Calculated properties

r2SCAN+U run on NiCr(PO₄)₂ [P1, triclinic] finished: electron effective mass at 9° from the a axis = 9.4 m0, effective mass of electrons at an angle of 14° to [01−1] = 20 m0, effective mass of electrons at an angle of 14° to [1−1−1] = 28 m0
r2SCAN+rVV10 run on CaLaAgTe3 [P21/m] finished: electron effective mass at 2° from the a axis = 0.27 m0, me* along b = 0.32 m0, me* (2° from c*) = 2.3 m0
r2SCAN+rVV10 run on Ge₂BrF₄ [C2, monoclinic] finished: me* (27° from c*) = 0.61 m0, effective mass of electrons at an angle of 2° to [10−1] = 0.89 m0, me* along b = 0.98 m0
r2SCAN run on Cs₂ZrO₃ [Cmcm, orthorhombic] finished: electron effective mass along a = 0.65 m0, me*[001] = 0.69 m0, me* along b = 3.3 m0
r2SCAN+rVV10 run on C₁₁H₁₁N₅O₅ [P-1, triclinic] finished: electron mass 17° off the c-axis = 2.1 m0, me* at 31° from the (100) plane normal = 11 m0
r2SCAN run on Nd₃NS₃ [Pnma, orthorhombic] finished: me* along b = 0.32 m0, me*[001] = 0.82 m0, electron effective mass along a = 0.94 m0
r2SCAN run on NaPtPaS₃ [Cmcm, orthorhombic] finished: electron effective mass along a = 4.1 m0
r2SCAN+rVV10 run on AgAlGeSe4 [I-4] finished: effective mass of electrons in the (001) plane = 0.66 m0, me*[001] = 1.2 m0
r2SCAN+rVV10 run on ordered Mg₀.₂₅Cd₀.₇₅Br₂ [R-3m, rhombohedral] finished: effective mass of electrons in the (001) plane = 0.30 m0, me*[001] = 0.34 m0
r2SCAN+rVV10 run on C₂₆H₂₉HgNO₃ [P1, triclinic] finished: electron effective mass at 6° from the a axis = 1.1 m0, effective mass of electrons at an angle of 9° to [01−1] = 2.5 m0, effective mass of electrons at an angle of 9° to [011] = 6.5 m0
r2SCAN+U run on NaCoF₃ [Cmcm, orthorhombic] finished: electron effective mass along a = 26 m0
r2SCAN+U run on CoMnSeO₆ [C2/c, monoclinic] finished: effective mass of electrons at an angle of 14° to [101] = 0.53 m0, me* along b = 1.2 m0, effective mass of electrons at an angle of 18° to [10−1] = 2.9 m0
r2SCAN run on PdSn(BO₃)₂ [P-1, triclinic] finished: effective mass of electrons at an angle of 11° to [111] = 1.5 m0, effective mass of electrons at an angle of 17° to [01−1] = 2.1 m0, effective mass of electrons at an angle of 27° to [1−10] = 8.9 m0
r2SCAN run on RbLi6BiO6 [R-3m] finished: effective mass of electrons in the (001) plane = 0.50 m0, me*[001] = 0.65 m0
r2SCAN+rVV10 run on YInBr₄ [C2/m, monoclinic] finished: me* along b = 0.43 m0, electron effective mass along a = 1.2 m0
r2SCAN+rVV10 run on C₉H₁₂O₃S [P2₁, monoclinic] finished: effective mass of electrons at an angle of 2° to [101] = 2.1 m0, me* along b = 2.2 m0, effective mass of electrons at an angle of 21° to [10−1] = 3.6 m0
r2SCAN+rVV10 run on LiSbBr₆ [C2/m, monoclinic] finished: me* along b = 0.31 m0, electron effective mass along a = 0.36 m0, effective mass of electrons along the ab-plane normal = 0.60 m0
r2SCAN+U run on layered perovskite Rb₂MnF₄ finished: effective mass of electrons in the (001) plane = 0.49 m0, me*[001] = 0.52 m0
r2SCAN run on Y(SO4)(OH) [P21/c] finished: me* (18° from c*) = 6.2 m0, electron effective mass at 18° from the a axis = 6.8 m0, me* along b = 9.1 m0
r2SCAN+rVV10 run on La3CuGeSe7 [P63] finished: effective mass of electrons in the (001) plane = 0.90 m0, me*[001] = 0.45 m0
r2SCAN run on Nb₂O₂F₃ [C2/c, monoclinic] finished: me* along b = 0.83 m0, me*[001] = 1.6 m0
r2SCAN run on K₃SmEr₂O₆ [C2/m, monoclinic] finished: effective mass of electrons at an angle of 5° to [101] = 0.67 m0, me* along b = 0.70 m0, effective mass of electrons at an angle of 10° to [10−1] = 0.72 m0
r2SCAN run on CsNaMgO2 [C2/c] finished: me* at 5° from the (100) plane normal = 0.32 m0, electron mass 5° off the c-axis = 0.35 m0, me* along b = 0.41 m0
r2SCAN run on AuGaS₂ [I-42d, tetragonal] finished: effective mass of electrons in the (001) plane = 0.11 m0, me*[001] = 0.081 m0